Computed values

With RPBE, we obtain for a C15b YMgNi4(111) slab an adsorption energy of atomic hydrogen at the GGA-RPBE level of -0.80 eV, an adsorption energy of atomic nitrogen at the GGA-RPBE level of -0.68 eV and a hydrogen adsorption energy minus nitrogen adsorption energy calculated with the RPBE functional of -0.12 eV. With GGA-PBEsol, we obtain for an YPd2Ga(0001) slab (space group P63/mmc, #194) a γ_surf of 1.4 J/m^2. With r²SCAN+rVV10, we obtain for BaPbO2 (space group C2/c, #15) a formation energy per atom of -2.1 eV/atom. Calculations on Sc5Hg2B8 (space group P-3m1, #164) with r²SCAN yield a volume per atom of 12 Å^3/atom. Calculations on a Ni11Pt20Cu4Au4Zn3(001) slab (space group C2/m, #12) with r²SCAN yield a ΔE_ads(OOH) at the r²SCAN level of 4.46 eV. Calculations on Li11InMo6O24 (space group P1, #1) with HSE06 yield a theoretical minimum vertical gap between the valence and conduction bands of 4.01 eV, a theoretical energy gap including spin-orbit interaction of 4.00 eV, a volumetric mass density of 3.28 g/cm³ and an energy above the convex hull of competing phases of 33 meV atom⁻¹. With r²SCAN, we obtain for Y5ON4 (space group I4/m) a formation energy per atom of -2.3 eV/atom. With r²SCAN+rVV10, we obtain for AgIrS2 (space group R-3m, #166) a compression modulus of 113 GPa.